Computed values

## bixbyite In2O3 (Ia-3), Pb atom occupying an In lattice site (Pb(In)), In site with C2 symmetry, charge state +1, free-carrier scattering neglected, defect concentration 1 × 10²⁰ cm⁻³
r²SCAN + T-matrix and Boltzmann transport results
remark: this method missed its lab check on dopants that give free carriers; the defect's scattering is probably a little low
phonon heat conductivity at a temperature of 200 K: 20.3 W/m·K
phonon heat conductivity at a temperature of 400 K: 9.10 W/m·K
phonon heat conductivity at a temperature of 600 K: 6.11 W/m·K

## clean AlAs(110) slab, reaction Te (adatom) + As (top layer) → Te (top layer) + As (adatom) (incorporation of an adatom), lateral cell size 1.36 nm²
r²SCAN+rVV10 results
mean length of the Te atom's bonds to the host (as an adatom): 2.87 Å
mean length of the Te atom's bonds to the host (in the top layer): 2.76 Å

## pristine (-111) facet of m-ZrO2, C atom (in C2H5; bonded to 3 H and C, and to Zr of the surface) of the adsorbed product of the step ZnEt* → Zn* + Et* (earlier: ZnEt2 dissociates at its bond to Et), coverage 0.75 × 10¹⁴ cm⁻²
r²SCAN ΔSCF on r²SCAN+rVV10 geometries results
remark: its lab check passed, but had no case like this; the product may have lower forms
C 1s binding energy (referenced to the vacuum level of the adsorbate-free surface, calibrated to one measured line): 289.52 eV

## SnF3-OSi(OH)3 cluster (model of a silicate of Sn) at the second transition state of aqueous Sn-O cleavage by HF, 3 further explicit waters, etchant at 1 mol/L, a path on which the metal first binds the new group; at this point: H transfer
ωB97M-V/SMD//B3LYP-D4 results
Sn-O Wiberg bond order (bond to the leaving group): 0.39
IAO net charge q(Sn) of the central atom: 2.13 e
IAO-derived partial atomic charge on the O being displaced: -0.92 e

## Ru (Fm-3m), constant hydrostatic P = −2 GPa, tension ∥ [100], other σij relaxed, σ and ε referenced to the state under P alone
RPBE results
remark: not checked against measurements; in r2SCAN an instability sets in before the peak
ideal tensile strength (first maximum of the true stress): 42.7 GPa
engineering strain corresponding to the ideal tensile strength: 22.5 %

## (0001) surface of β-Si3N4 bearing 6.0 NH2 and 6.0 NH per square nanometer, band of the Hf-N stretch of NH2 bonded to Hf (the lower in wavenumber of 2 such; one mode per cell) at the reacting site before the step N-HfCl(NH2)2* + NH3 → N-Hf(NH2)3* + HCl (earlier: HfCl4 binds at N-H and loses Cl as HCl, then NH3 replaces the grafted group's Cl with NH2, releasing HCl (twice)), A_cell = 1.5 nm²
DFT-PBEsol results
remark: not checked against measurements; less sure, as it couples to atoms that were held
absolute IR intensity A per cell (E-field perpendicular to the surface): 4.7 km/mol

## perovskite BaTiO3 with 4 Ba replaced by La and 4 Ti by Al in a supercell of 8 formula units, disorder modeled by one SQS, zero external stress, Cc space group, a ≤ b ≤ c in pseudocubic notation
r²SCAN+rVV10 results
remark: not checked against measurements; includes local shifts around the defects
average polar displacement of Ti along a: 0.003 Å
polar displacement parallel to b averaged over titanium sites: 0.003 Å
average c-axis polar displacement of titanium atoms: 0.006 Å
ionic dipole moment per unit volume from formal charges: 1.5 μC cm⁻²

## a-InGaZnO (In:Ga:Zn = 1:1:2), O atom (neighbours Zn at 1.82 Å (which has 4 O), Zn at 1.91 Å (4 O), In at 2.14 Å (6 O)), melt-quench model no. 8, without defects, 1 eV smearing, energy calibration from the experimental ZnO peak position
r²SCAN with half a core hole results
remark: not checked against measurements; a learned potential made the glass
σ_peak (O K-edge absorption, 1st of 4 peaks): 0.78 Mb
absolute height of the 2nd of 4 peaks in the oxygen K-edge absorption spectrum: 1.19 Mb
O K-edge XAS peak height (absolute cross section, 3rd of 4 peaks): 0.71 Mb
absolute height of the 4th of 4 oxygen K-edge XAS peaks: 0.50 Mb

## TiSi (Pnma), Pt migration by the vacancy mechanism, on Si's site, paired with a vacancy of Si, axes b < c < a
RPBE on r²SCAN geometries results
remark: the same calculation in r2SCAN missed its lab check; an upper bound
activation energy of diffusion at a fixed vacancy concentration: 2.69 eV

## Cl substituting for Si at the coincidence interface of tetragonal MoSi2(110) with N-terminated wurtzite AlN(000-1), one solute atom per 0.71 nm², matched at 4:9 surface cells, rotated by 0.1°, AlN strained by -2.8% and -3.1%
RPBE results
remark: the same calculation in r2SCAN missed its lab check; an idealized interface, with no sites tried inside the AlN; the conductor would break within itself first; the fracture surfaces are metastable
Rice-Wang strengthening energy per solute atom (positive = strengthening, negative = embrittling), solute remaining on the MoSi2 surface: -3.45 eV

## hexagonal ZnO (P63mc) in which Ti substitutes for 1.39% of the Zn (dopant concentration 5.9×10²⁰ cm⁻³), neutral dopants arranged periodically, fixed undoped r2SCAN cell, without spin-orbit interaction
LAK on r²SCAN geometries results
remark: not checked against measurements
number of delocalised electrons contributed per dopant: 2

## monoclinic Ga2O3, Sr atom occupying a Ga lattice site (Sr(Ga)), q = -1 defects on Ga(oct) sites at 1E20/cm³, excl. free-carrier scattering
HSE06 (partly with r²SCAN force constants) + T-matrix and Boltzmann transport results
remark: the same calculation in r2SCAN missed its lab check on dopants that give free carriers
mean phonon-defect scattering rate at 1.5 THz (mass perturbation only): 0.030 ns⁻¹
mean phonon-defect scattering rate at 2 THz (mass perturbation only): 0.12 ns⁻¹
mean phonon-defect scattering rate at 3 THz (mass perturbation only): 0.85 ns⁻¹
mean phonon-defect scattering rate at 4 THz (mass perturbation only): 6.1 ns⁻¹
mean phonon-defect scattering rate at 6 THz (mass perturbation only): 4.3 ns⁻¹